DFT results

Q: What does PBEsol give for the (11-20) surface of BaCoF6 [R-3m] (3.6 Å film)?
A: The largest atomic spin magnetic moment is 0.766 μB.

Task: estimate the PET-MAD-S 1.6 (machine-learned potential) result for the (11-20) surface plane of HfPo [#194] (d_slab = 5.6 Å).
Answer: surface energy per unit area 0.7 J m-2

Q: What does vdW-DF-C09 give for GaTeSiAs [#156]?
A: The orientationally averaged effective hole mass (harmonic average) is 0.185 m_0.

Q: What does DD-RSH-CAM give for a neutral Br monovacancy (V_Br) (4-fold site) in potassium tribromide (KBr3) [#166] (cell size N_atoms = 32) (remark: doubtful)?
A: The computed largest energy gap near the Fermi level is 3.924 eV.

Task: estimate the PBEsol result for CaBi2O4 [C2/m].
Answer: mean atomic volume 17 Å³/atom

Q: What does N12 give for the (110) surface plane of ordered RuGe0.2Si0.8 [#123] (d_slab = 8.3 Å)?
A: The DOS near EF (about ±0.2 eV) is 0.420 states/eV per atom.

Q: What does rSCAN give for La2YAlO6 [#14]?
A: The computed band gap is 4.9 eV.

Q: What does PBEsol give for PuPd5Al2 [C2/m]?
A: The lattice constant a is 5.814 Å, the b lattice parameter is 5.815 Å and the c-axis lattice parameter is 7.961 Å.

Q: What does TASK give for Na3TeF [#221]?
A: The computed band gap is 5.2 eV.

Task: estimate the HSEsol result for the (11-20) surface plane of CaMg2AsSb [#156] (d_slab = 11.2 Å).
Answer: computed lowest direct bandgap 1.517 eV

Q: What does PBEsol give for the (311) surface of Sc3Ga [Pm-3m] (7.8 Å film)?
A: The surface energy per unit area is 1.5 J m-2.

Task: estimate the vdW-DF2 result for the (100) surface plane of Pd2CuAl [#139] (d_slab = 10.0 Å).
Answer: computed band gap 0.0 eV

Task: estimate the PBEsol result for the (100) surface plane of K2Sn3Te5 [#12] (d_slab = 6.8 Å).
Answer: surface energy per unit area 0.1 J m-2

Task: estimate the HSE06 result for the (010) surface plane of Ni3Cu [#12] (d_slab = 7.4 Å) (remark: doubtful).
Answer: work function 4.1 eV

Q: What does r2SCAN+D3(BJ) give for a sheet of ε-InSe [P-6m2] (2 layers)?
A: The me* is 0.17 m_0.

Task: estimate the LDA result for Al substituting for Ge (site 2 of 4) in Zr2CuGe4 [Cmcm] (6.25% Al).
Answer: DOS near EF (about ±0.4 eV) 0.344 states/eV per atom

Q: What does HSE06 give for Ta4Cu3 [#191]?
A: The bulk modulus B is 191 GPa.

Q: What does HISS+SOC give for the (110) surface of ZrGe [Pnma] (3.4 Å film) (remark: doubtful: it includes the strain energy of another functional's geometry)?
A: The surface energy per unit area is 1.7 J m-2.

Task: estimate the HSE06 result for a neutral N interstitial in Ni8Cu3 [C2/m] (33-atom cell).
Answer: total spin magnetic moment of the cell 16.26 μB and largest atomic spin magnetic moment 1.092 μB

Task: estimate the PBEsol result for Yb2PdPt5 [#139].
Answer: DOS near EF (about ±0.4 eV) 4.469 states/eV per atom, modulus of rigidity (Hill average) 72.71 GPa, Hill-averaged Young's modulus 192.8 GPa, maximum zone-centre phonon frequency ω_max of the modelled cell 180.5 1/cm, ΔE_mix vs. Pm-3m YbPt3 and Pm-3m YbPd3 -4.714 meV atom⁻¹ and Poisson's ratio νH in the Hill approximation 0.326

Task: estimate the r²SCAN result for the (001) surface plane of NbCuTe2 [#11] (d_slab = 6.9 Å).
Answer: surface energy per unit area 0.5 J m-2

Q: What does HSE06 give for the (010) surface plane of calcium metaniobate (CaNb2O6) [#12] (d_slab = 5.7 Å)?
A: The surface energy per unit area is 0.9 J m-2.

Q: What does r²SCAN give for Zr2V3Ir [R-3m]?
A: The lattice constant a is 5.184 Å, the c-axis lattice parameter is 12.77 Å, the mass per unit volume is 8.844 g/cm3, the mean distance to the closest neighbouring atom is 2.743 Å and the Zr–neighbour distance averaged over the 16 closest atoms is 3.079 Å.

Task: estimate the r2SCAN+D4+SOC result for a two-dimensional structure of indium monotelluride (InTe) [#166] (N = 2 layers).
Answer: energy of cleavage 0.2 J m-2

Task: estimate the PBEsol result for zircon-type holmium arsenate.
Answer: E_f -2.3 eV per atom

Task: estimate the rVV10 result for chromium selenide bromide (CrSeBr) [#156].
Answer: orientationally averaged effective hole mass (harmonic average) 1.157 m_0, modulus of rigidity (Hill average) 17.48 GPa, Hill-averaged Young's modulus 44.62 GPa, elastic modulus C11 95.83 GPa, elastic modulus C12 25.58 GPa and elastic modulus C13 14.84 GPa

Q: What does PBEsol give for a (001) film of Y3AlSe2 (about 13 Å thick (on the ordered crystal's own axes), with Sc for the outermost Y)?
A: The DOS near EF (about ±0.2 eV) is 0.281 states/eV per atom.

Q: What does PBEsol give for Ti3MoIr2 [#65]?
A: The mean atomic volume is 15 Å³/atom.

Q: What does PBEsol give for Bi at the Sn position (Bi_Sn) (4-fold site) in Ca2Rh4GaSn3 [#21] (1/9 substitution)?
A: The energy of substitution is 0.8 eV.

Task: estimate the HSE06 result for Mg8Ag6Sn [#148] (remark: doubtful: it includes the strain energy of another functional's geometry).
Answer: E_f -0.1 eV per atom

Task: estimate the r²SCAN result for Ca3Mg6SbP2As3 [P31m].
Answer: me* 0.38 m_0

Task: estimate the MS-PBEl result for the (010) surface plane of SrMg2CrN4 [#31] (d_slab = 11.2 Å) (remark: doubtful: it includes the strain energy of another functional's geometry).
Answer: surface energy per unit area 1.0 J m-2